{"formula": "CdZn4Se2Te3", "sg": "R3m", "case": "-1% uniaxial strain along [1-100]", "xc": "r²SCAN", "lowest optical phonon frequency at Γ (imaginary shown as negative) [1/cm]": 25.71}
{"formula": "NaLiTlSb", "sg": "R3m", "xc": "GGA-PBEsol", "remark": "doubtful: it relaxed to a cell whose proportions differ from the given one's by over 8%", "V/N [Å^3/atom]": 27.2}
{"formula": "Be2HgZnSe4", "sg": "Cm, monoclinic", "case": "[100]–[010] shear strain: +1.8%", "xc": "r²SCAN", "average nearest-neighbor distance [Å]": 2.310, "shortest Se nearest-neighbour distance [Å]": 2.193, "longest Se bond length in the first coordination shell [Å]": 2.619}
{"formula": "barium disulfide", "sg": "I4/mmm, tetragonal", "xc": "GGA-PBEsol", "lowest optical phonon frequency at Γ (imaginary shown as negative) [1/cm]": 45.14}